First-principles data

N_O in amorphous In-Zn oxide (In:Zn = 1:3), at an O site originally bonded to Zn at 1.95 Å, Zn at 2.00 Å, Zn at 2.03 Å, In at 2.05 Å, Fermi level at the conduction band minimum, against ½N2 and ½O2 by HISS (remark: a learned potential made the glass; not checked against measurements, and a related check on crystals missed; one site in one model) -> energy required to form the defect in charge state +1 5.97 eV, energy required to form the defect in charge state -1 3.60 eV
polar orthorhombic (Pca21) ZrO2 with La on 6.25% of the cation sites, Ge on 3.12% of the cation sites and compensating vacancies on 1.56% of the O sites, stress-free, one quasi-random Zr29La2GeO63 cell, single domain, axis 1 the long one and 3 along the polarization as counted from fluorite by r²SCAN+rVV10 -> clamped-ion contribution to the piezoelectric constant e33 0.56 C/m2, internal-strain contribution to the piezoelectric constant e33 -1.68 C/m2, clamped-ion elastic constant C33 420 GPa
diamond cubic Si (Fd-3m), interstitial Fe next to interstitial H, charge 0, spin 3/2, about Cs symmetry, nucleus: Si with 4 Si at 2.34 to 2.35 Å, 4.83 Å from the atom with the most spin by r²SCAN on HSE06 geometries (remark: the isotropic part lacks core polarization) -> ²⁹Si isotropic hf coupling (Axx + Ayy + Azz)/3 -12.3 MHz, ²⁹Si dipolar hyperfine coupling T (A∥ = a_iso + 2T) -1.95 MHz
CHCC adsorbed on the Ir (211) facet by rev-vdW-DF2 -> net charge of the adsorbed species by Bader analysis -0.58 e, adsorbate-induced work function change, one adsorbate per 1.09 nm² -0.33 eV, top harmonic vibrational frequency of the adsorbed species 3121 cm-1
free-standing (111) slab of polar orthorhombic (Pca21) Hf₀.₅Zr₀.₅O₂ with 5 cation layers, polar axis c, Hf and Zr in alternate planes, with 6 H2O taken up on each face per 45 Å² cell by r²SCAN+rVV10 (remark: this method missed its lab check; includes the effect of the field from its faces' net charge) -> binding energy per adsorbed H₂O relative to the pristine film (negative for favorable binding) -1.113 eV
monoclinic HfO₂ (No. 14), O vacancy (V_O), charge -1, spin 1/2, on the O site with 4 Hf at a mean 2.20 Å, about C1 symmetry, nucleus: Hf with 6 O at 2.08 to 2.26 Å, with the most spin by PBEsol on HSE06 geometries (remark: hardly checked against measurements for such a metal; the orbital term is left out, and may be large; the isotropic part lacks core polarization) -> A_iso(¹⁷⁷Hf) -4.43 MHz, axial hyperfine constant b of hafnium-177 with A∥ = a + 2b 6.29 MHz
Si₀.₅Ge₀.₅(100)-(2×1), with one Cl on each dimer atom, etch step Cl2(g) → Cl (near the surface, with no covalent bond to it) + Cl (on a further Si), with none of the surface's bonds parted (the first reaction of Cl2 near the Si-Si back bond of (*Si)SiCl3; once the site has reacted with 2 Cl2), 1.22 nm² cell by rev-vdW-DF2//r²SCAN+rVV10 (remark: r2SCAN+rVV10 missed its lab check on barriers; a higher saddle may lie on the way; a lower path may exist; another bond may react more easily; includes the strain of a crowded layer; one random arrangement of the alloy) -> activation energy from the adsorbed state 0.90 eV, transition-state energy relative to the separated reactants 0.71 eV, activation barrier in the reverse direction -0.01 eV, max_(i<j) (Ej − Ei) along the reaction path 0.91 eV
gas-phase dissociative electron attachment e⁻ + ZrEtCl → ZrCl⁻ + C2H5 by r²SCAN-D4//ωB97X-D3(BJ) (remark: not checked against measurements; a ground state's spin is unsure) -> Eth (thermochemical, 0 K) 1.88 eV